At the r2SCAN level, diffusion of magnesium along a Σ7 (321)[-111] symmetrical tilt grain boundary in face-centered cubic rhodium (remark: this method missed its lab check) shows a [-111] diffusion activation energy, migration plus any defect formation of 1.79 eV, a [1-45] diffusion activation energy, migration plus any defect formation of 2.13 eV, an activation energy difference relative to bulk diffusion, along the easiest direction of -1.80 eV and a Q_gb − Q_v + E_seg (minimum over directions, E_seg < 0 for segregation) of -1.98 eV.